Calculated properties

In<sub>4</sub>GaP<sub>5</sub> (11-20) (space group R3m, no. 160) (8.2 Å slab) was studied in GGA-PBEsol, where its conduction band minimum below the vacuum level equals 4.00 eV.
Within r2SCAN+rVV10, a 2D form of Bi<sub>3</sub>SbTe<sub>6</sub> (space group Pm, no. 6) (thickness of 3 layers) is found to have a cleavage energy of 0.29 J m-2.
Within GGA-PBE, InGa<sub>5</sub>P<sub>3</sub>As<sub>3</sub> (space group P31m, no. 157) is found to have a heat of formation of -0.33 eV atom⁻¹.
BaNiS<sub>2</sub> (100) (space group P4/nmm, no. 129) (10.8 Å slab) was studied in r²SCAN, where its calculated energy band gap equals 0.00 eV.
Within GGA-PBE, TaNbW<sub>2</sub> (space group C2/c, no. 15) is found to have a heat of formation of -0.06 eV atom⁻¹.
Within rev-vdW-DF2, a sheet of SnGeSe2 (space group P21/m) (1 layer) is found to have a m<sub>e</sub>* of 0.24 m₀.
Within MACE-MPA-0 (machine-learned potential), Co<sub>2</sub>Pd<sub>2</sub>Ag<sub>5</sub>Sn<sub>3</sub> (space group P3m1, no. 156) is found to have a Voigt–Reuss–Hill shear modulus of 14.60 GPa, a Hill Young's modulus E<sub>H</sub> of 41.57 GPa, an elastic modulus C<sub>11</sub> of 151.3 GPa, an elastic modulus C<sub>12</sub> of 83.60 GPa, an elastic modulus C<sub>13</sub> of 59.99 GPa and an elastic modulus C<sub>33</sub> of 123.8 GPa.
P substituting for O in a sheet of SnO2 (12.5% P) was studied in LAK, where its total magnetic moment per cell equals 1 Bohr magnetons and its maximum local spin moment equals 0.325 Bohr magnetons.
SrPbHf<sub>2</sub>O<sub>6</sub> (100) (space group I-42m, no. 121) (11.4 Å slab) was studied in WC, where its calculated smallest direct gap equals 2.947 eV.
Within PET-OMat-S (machine-learned potential), the point defect Hf<sub>Y</sub> (site 2 of 2) in Y<sub>2</sub>TaNbO<sub>8</sub> (space group C2, no. 5) (substituted fraction x = 1/4) is found to have a substitution energy of 1.33 eV.
C11b Cr<sub>2</sub>Al (100) (4.4 Å slab) was studied in r²SCAN (remark: doubtful: the average over energy may be far from the value at the Fermi level itself, and can even change the other way), where its N(E) within ~0.2 eV of E<sub>F</sub> equals 1.073 states/eV per atom.
Within r²SCAN, MgZnO2 (space group Cmmm) (remark: doubtful: it includes the strain energy of another functional's geometry) is found to have a heat of formation of -2.21 eV atom⁻¹.
Within GGA-PBE, CaV<sub>2</sub>O<sub>6</sub> (110) (space group C2/m, no. 12) (6.9 Å slab) is found to have an ionisation energy of 7.41 eV.
Sb<sub>4</sub>S<sub>3</sub>Te<sub>3</sub> (space group P-1, no. 2) was studied in DFT-LDA, where its lattice constant a equals 4.062 angstrom, its cell length b equals 7.025 angstrom and its cell parameter along the c axis equals 9.740 angstrom.
Within PBE+D3(BJ), the point defect I<sub>Se</sub> in Hf<sub>2</sub>ZrS<sub>5</sub>Se (space group P3m1, no. 156) (substituted fraction x = 1/4) (remark: doubtful) is found to have a total magnetic moment per cell of 0.249 Bohr magnetons and a maximum local spin moment of 0.031 Bohr magnetons.
SrGa<sub>2</sub>Al<sub>2</sub> (010) (space group Imm2, no. 44) (8.9 Å slab) was studied in GGA-PBE, where its N(E) within ~0.2 eV of E<sub>F</sub> equals 0.443 states/eV per atom.